Crystal, Space group, Theory, Remark, Result
tetragonal AgGeNiSr, P4/nmm, r2SCAN, -, unscreened free-electron (Drude) plasma energy 4.58 eV; minimum unscreened plasma energy over polarizations 3.20 eV; ħω of the lowest plasmon 11.27 eV; plasmonic figure of merit −ε′/ε″ at 633 nm 0.61; solar absorptance of an opaque sample 39 %; visible transmittance T_vis at a film thickness of 10 nm 46 %
orthorhombic AsBaMgPSr, Cmc21, r2SCAN+rVV10, -, electron effective mass along [100] 0.29 mₑ; electron effective mass along b 0.92 mₑ; electron effective mass along the c axis 1.1 mₑ
Mg2NiRh5B2, P4/mbm, r2SCAN, -, nickel 3d occupation number per atom 8.6; mean energy of the filled nickel 3d states measured from the Fermi level -2.03 eV; rhodium 4d occupation number per atom 8.4; mean energy of the filled rhodium 4d states measured from the Fermi level -2.81 eV; boron 2p occupation number per atom 2.5; mean energy of the filled boron 2p states measured from the Fermi level -4.61 eV
TlTcH2Br8, C2/m, r2SCAN+rVV10, -, m_h* (∥ c) 0.43 mₑ; hole eff. mass (b direction) 6.6 mₑ; hole effective mass perpendicular to the bc plane 22 mₑ
tetragonal Ga4MgMnSe8, P-4, r2SCAN+rVV10, -, bulk modulus K 41 GPa
cubic HfMo2Nb, Fm-3m, r2SCAN, -, ε′(633 nm) -3.5; imaginary permittivity ε″ at 633 nm 15
trigonal ordered Hf0.25Ti0.75Mn2, P3m1, r2SCAN, -, closest Mn–Mn contact distance 2.43 angstrom; closest Ti–Ti contact distance 2.84 angstrom; closest Ti–Mn contact distance 2.86 angstrom; closest Hf–Mn contact distance 2.92 angstrom
La3MgIr, P-1, r2SCAN, -, bulk modulus K 26 GPa
monoclinic MoV5, C2/m, r2SCAN, -, ρλ along the worst axis 10.8 ×10⁻¹⁶ Ω m²
tetragonal GaIr2Zn2, P4/mbm, r2SCAN, -, σ_abs/V for a small spherical nanoparticle in water at λ = 400–700 nm 17 μm²/μm³; σ_abs/V for a small spherical nanoparticle in water at λ = 700–1350 nm 2.8 μm²/μm³
ferroelectric perovskite CdO3Ti, Pna21, r2SCAN, -, cadmium 4d occupation number per atom 9.9; normalized first moment of the occupied Cd 4d projected density of states about the VBM -6.46 eV; titanium 3d occupation number per atom 2.0; normalized first moment of the occupied Ti 3d projected density of states about the VBM -3.19 eV; oxygen 2p occupation number per atom 5.0; normalized first moment of the occupied O 2p projected density of states about the VBM -2.24 eV
orthorhombic ILuS, Pmmn, r2SCAN+rVV10, -, density of states effective mass of holes 0.79 mₑ; VB effective density of states at 300 K 1.8e+19 cm^-3; ΔE(VB1–VB2) 0.15 eV
rhombohedral ILaTl, R-3m, r2SCAN+rVV10, -, closest Tl–Tl contact distance 2.94 angstrom; closest Tl–La contact distance 3.18 angstrom; closest La–I contact distance 3.33 angstrom
rhombohedral ErS6Y3, R-3, r2SCAN+rVV10, 4f levels left out, convex hull distance ΔE_hull 36 meV atom⁻¹; density ρ 4.11 g/cm³
Ti3NiPd3, C2/m, r2SCAN, -, D(E_F) 0.78 per eV per atom
Ba3(BO3)2, R-3c, HSE06, -, theoretical electronic band gap 6.02 eV